Simulation summary

formula, symmetry, case, functional, remark, result
orthorhombic intermetallic PdNi2AgSn2, "Cmmm, No. 65", +2.4% (100) biaxial strain, BEEF-vdW, -, volume per atom 19.3 Å³ per atom
rhombohedral MgGa2SnO6 (magnesium gallium tin oxide), "R3, No. 146", -, GGA-PBEsol, -, "elastic modulus C13 105.4 GPa; elastic modulus C33 283.5 GPa; elastic modulus C44 74.34 GPa; Poisson's ratio (Hill) 0.301; speed of sound (longitudinal, polycrystalline) 6.989 km/s; transverse sound velocity v_t of the polycrystalline aggregate 3.731 km/s"
tetragonal intermetallic Y3Zn, "P4/mmm, No. 123", -, rMS-RPBEl, -, E_f -0.17 eV per atom
rhombohedral Ba4CaTe5 (barium calcium telluride), "R-3m, No. 166", at the lattice parameters of Ba4SrTe5, HSE, -, computed band gap E_g 2.31 eV
tetragonal intermetallic ZnSnBi2, "I-42d, No. 122", -, r²SCAN, -, electronic DOS in a window of about ±0.2 eV centered on the Fermi energy 0.056 states/eV per atom
tetragonal Li2BaZrO4 (lithium barium zirconium oxide), "I-42m, No. 121", -, r²SCAN, -, conduction-band effective mass 0.70 m_0
zinc-blende BeS, -, -1% (111) biaxial strain, GGA-PBEsol, -, "E_strained − E_unstrained 2.143 meV/atom; average in-plane normal stress (+ tensile, − compressive) -2.405 GPa"
tetragonal CaSr2BN3, "P4/mmm, No. 123", -, r²SCANh, -, computed band gap E_g 1.78 eV
PbSnS2, Amm2, -, DFT-LDA, -, volume per atom 23.3 Å³ per atom
L12 NiPt3, -, -, SCAN, doubtful, net spin moment 0.39 μB/atom
HgP2, P63/mmc, -, r²SCAN+D3(BJ), -, volume per atom 22.5 Å³ per atom
beta-Ga2O3, C2/m, "+3% biaxial strain in the (010) plane, other dimensions held", PET-OMAD-S (machine-learned potential), -, "E_strained − E_unstrained 21.95 meV/atom; average in-plane normal stress (+ tensile, − compressive) 10.36 GPa"